monoclinic Sr<sub>2</sub>SnH<sub>8</sub> [C2/m] was studied in r²SCAN, where its density equals 3.109 g/cm³, its mean distance to the nearest neighbour equals 2.055 Å, its lattice constant a equals 9.865 Å, its lattice constant b equals 7.499 Å, its lattice constant c equals 4.621 Å and its β of the conventional cell equals 109.3 °.